Computed values

Within GW (G₀W₀@PBE), In1 N3 Sc2 (P-3m1) (-2% uniaxial strain along [0001]) is found to have a theoretical band-gap energy of 2.10 eV.